First-principles data

According to r²SCAN, ordered CuAlSe₀.₅S₁.₅ [C2, #5] has an average on-site harmonic force constant for copper of 62 N/m, an average on-site harmonic force constant for aluminum of 193 N/m, an average on-site harmonic force constant for selenium of 163 N/m and an average on-site harmonic force constant for sulfur of 171 N/m.
At the r²SCAN level, SrAgO₂ [C2/m, #12] shows an average on-site harmonic force constant for silver of 219 N/m, an average on-site harmonic force constant for strontium of 112 N/m and an average on-site harmonic force constant for oxygen of 131 N/m.